DFT results

formula  symmetry  method  result
Sr7Sn3N2  No. 65  r²SCAN  elastic constant (C11) 87.0 GPa; elastic constant (C12) 20.6 GPa; elastic constant (C13) 19.8 GPa; elastic constant (C22) 66.4 GPa; elastic constant (C23) 23.2 GPa; elastic constant (C33) 88.8 GPa
(NO)(IF5)(NO3)  No. 2  r2SCAN+rVV10  elastic constant (C11) 35.5 GPa; elastic constant (C12) 10.5 GPa; elastic constant (C13) 9.7 GPa; elastic constant (C22) 32.2 GPa; elastic constant (C23) 9.5 GPa; elastic constant (C33) 24.3 GPa
Ta2OTe4Br10  P-1  r2SCAN+rVV10  elastic constant (C11) 28.9 GPa; elastic constant (C12) 11.9 GPa; elastic constant (C13) 11.2 GPa; elastic constant (C22) 31.5 GPa; elastic constant (C23) 17.9 GPa; elastic constant (C33) 26.6 GPa
Tm2(C2O4)3·6H2O  No. 2  r2SCAN+rVV10  elastic constant (C11) 69.5 GPa; elastic constant (C12) 23.8 GPa; elastic constant (C13) 49.9 GPa; elastic constant (C22) 46.4 GPa; elastic constant (C23) 25.3 GPa; elastic constant (C33) 98.2 GPa
LaYW2C3  No. 8  r²SCAN  elastic constant (C44) 91.0 GPa; elastic constant (C55) 113 GPa; elastic constant (C66) 102 GPa; elastic constant (C15) 11.7 GPa; elastic constant (C25) 6.3 GPa; elastic constant (C35) 55.7 GPa
La2Ru2Ge2C  No. 12  r²SCAN  elastic constant (C11) 200 GPa; elastic constant (C12) 62.8 GPa; elastic constant (C13) 43.7 GPa; elastic constant (C22) 194 GPa; elastic constant (C23) 84.6 GPa; elastic constant (C33) 138 GPa
Ga2SnO4  No. 40  r²SCAN  elastic constant (C11) 110 GPa; elastic constant (C12) 37.0 GPa; elastic constant (C13) 36.1 GPa; elastic constant (C22) 89.8 GPa; elastic constant (C23) 30.8 GPa; elastic constant (C33) 146 GPa
La3Sc2S7  Cm  r²SCAN  elastic constant (C46) -6.0 GPa
AgSCN  No. 15  r²SCAN  elastic constant (C44) 10.5 GPa; elastic constant (C55) 14.0 GPa; elastic constant (C66) 15.5 GPa; elastic constant (C15) 12.8 GPa; elastic constant (C25) 9.1 GPa; elastic constant (C35) 7.3 GPa
YNi4Pt  No. 65  r²SCAN  elastic constant (C44) 66.6 GPa; elastic constant (C55) 84.7 GPa; elastic constant (C66) 79.5 GPa
La8CuAl2  C2/m  r²SCAN  elastic constant (C44) 24.6 GPa; elastic constant (C55) 9.5 GPa; elastic constant (C66) 20.3 GPa; elastic constant (C15) -3.3 GPa; elastic constant (C25) 2.3 GPa; elastic constant (C35) -6.6 GPa
Ba5SrPd4  C2/m  r²SCAN  elastic constant (C44) 11.3 GPa; elastic constant (C55) 8.1 GPa; elastic constant (C66) 9.3 GPa; elastic constant (C15) 2.5 GPa; elastic constant (C25) -1.4 GPa; elastic constant (C35) -2.7 GPa
SmPtAl  No. 62  r²SCAN  elastic constant (C44) 60.0 GPa; elastic constant (C55) 22.0 GPa; elastic constant (C66) 33.5 GPa
NaV2O4  No. 15  r2SCAN+U  elastic constant (C46) -28.0 GPa
Ba6W2ON6  R-3  r²SCAN  elastic constant (C11) 105 GPa; elastic constant (C12) 41.0 GPa; elastic constant (C13) 42.7 GPa; elastic constant (C33) 59.1 GPa; elastic constant (C44) 26.7 GPa; elastic constant (C14) 4.5 GPa
CaY5S6  No. 12  r²SCAN  elastic constant (C46) 31.4 GPa
Rb2NiAs2  No. 63  r2SCAN+rVV10  elastic constant (C11) 41.6 GPa; elastic constant (C12) 15.4 GPa; elastic constant (C13) 9.7 GPa; elastic constant (C22) 31.8 GPa; elastic constant (C23) 25.2 GPa; elastic constant (C33) 52.7 GPa
Ba2Zn2As3  No. 12  r2SCAN+rVV10  elastic constant (C46) -3.6 GPa
Ta7Mo  No. 12  r²SCAN  elastic constant (C11) 320 GPa; elastic constant (C12) 161 GPa; elastic constant (C13) 155 GPa; elastic constant (C22) 301 GPa; elastic constant (C23) 165 GPa; elastic constant (C33) 303 GPa
Li3AlMo2O6(AsO4)2  No. 2  r²SCAN  elastic constant (C45) 0.9 GPa; elastic constant (C46) -0.4 GPa; elastic constant (C56) 2.1 GPa
C14H14F2N2NiO10S2  No. 2  r2SCAN+rVV10  elastic constant (C44) 3.6 GPa; elastic constant (C55) 13.4 GPa; elastic constant (C66) 4.8 GPa; elastic constant (C14) 1.0 GPa; elastic constant (C15) -3.6 GPa; elastic constant (C16) 0.6 GPa
SiPN3  No. 4  r²SCAN  elastic constant (C11) 257 GPa; elastic constant (C12) 29.9 GPa; elastic constant (C13) 77.0 GPa; elastic constant (C22) 371 GPa; elastic constant (C23) 52.5 GPa; elastic constant (C33) 407 GPa
C18H16CdN14O2  No. 2  r2SCAN+rVV10  elastic constant (C45) 5.6 GPa; elastic constant (C46) 1.7 GPa; elastic constant (C56) -0.6 GPa
Ti3GaC  Cmmm  r²SCAN  elastic constant (C11) 274 GPa; elastic constant (C12) 98.7 GPa; elastic constant (C13) 68.8 GPa; elastic constant (C22) 254 GPa; elastic constant (C23) 65.3 GPa; elastic constant (C33) 347 GPa
high-pressure (VO)2P2O7  -  r2SCAN+U  elastic constant (C44) 51.3 GPa; elastic constant (C55) 49.5 GPa; elastic constant (C66) 117 GPa
Ni5RhPt4  P4/mmm  r²SCAN  elastic constant (C11) 388 GPa; elastic constant (C12) 141 GPa; elastic constant (C13) 189 GPa; elastic constant (C33) 301 GPa; elastic constant (C44) 137 GPa; elastic constant (C66) 81.7 GPa
BaIn2(P2O7)2  No. 15  r²SCAN  elastic constant (C46) 10.5 GPa
Tb3Si2O6Cl5  C2/m  r²SCAN  elastic constant (C11) 140 GPa; elastic constant (C12) 23.9 GPa; elastic constant (C13) 54.1 GPa; elastic constant (C22) 106 GPa; elastic constant (C23) 10.4 GPa; elastic constant (C33) 121 GPa
NiV2S4  No. 12  r²SCAN  elastic constant (C11) 146 GPa; elastic constant (C12) 34.4 GPa; elastic constant (C13) 44.0 GPa; elastic constant (C22) 154 GPa; elastic constant (C23) 58.0 GPa; elastic constant (C33) 163 GPa
SrP5  P21/m  r²SCAN  elastic constant (C11) 37.2 GPa; elastic constant (C12) 33.0 GPa; elastic constant (C13) 23.3 GPa; elastic constant (C22) 116 GPa; elastic constant (C23) 22.2 GPa; elastic constant (C33) 108 GPa
ZnNi9O10  No. 2  r2SCAN+U  elastic constant (C11) 346 GPa; elastic constant (C12) 146 GPa; elastic constant (C13) 142 GPa; elastic constant (C22) 349 GPa; elastic constant (C23) 134 GPa; elastic constant (C33) 356 GPa
HfZrO4  I41/a  r²SCAN  elastic constant (C11) 488 GPa; elastic constant (C12) 135 GPa; elastic constant (C13) 65.9 GPa; elastic constant (C33) 304 GPa; elastic constant (C44) 22.4 GPa; elastic constant (C66) 68.0 GPa